Crystal & Space group & Theory & Remark & Highest optical phonon frequency at Γ [1/cm] \\
\hline
Br2 Ca1 Cl1 Na1 & Cmcm, No. 63 & PET-OMat-S (machine-learned potential) & without LO-TO splitting & 224 \\
Co3 Fe1 Ge1 & Cmcm, No. 63 & DFT (PBEsol) & without LO-TO splitting & 300 \\
Co3 Fe1 Ni8 & P-31m, No. 162 & MEAM (force field) & without LO-TO splitting & 295 \\
Rb2TeAt6 & I4/m & PET-MAD-S 1.6+D3(BJ) (machine-learned potential) & without LO-TO splitting & 136 \\
Al6 Cu3 Ir1 & P3m1, No. 156 & DFT (PBEsol) & without LO-TO splitting & 387 \\
Ag3 Br1 I2 & Imm2, No. 44 & DFT (PBEsol) & without LO-TO splitting & 135 \\
Ag1 Ba1 Bi1 Se3 & P2$_{1}$/m, No. 11 & SevenNet-l3i5 (machine-learned potential) & without LO-TO splitting & 144 \\
Fe3 Ni7 & C2/m, No. 12 & DFT (PBEsol) & without LO-TO splitting & 287 \\
Ba1 Cu1 Ir1 Ni1 & R3m, No. 160 & DFT (PBEsol) & without LO-TO splitting & 245 \\
Ca1 Ga1 Rh2 Si1 & I4mm, No. 107 & DFT (PBEsol) & without LO-TO splitting & 377 \\
SnGeSiO6 & P312 & MACE-MPA-0 (machine-learned potential) & without LO-TO splitting & 754 \\
Ge1 La2 S5 & Pbam, No. 55 & DFT (PBEsol) & without LO-TO splitting & 321 \\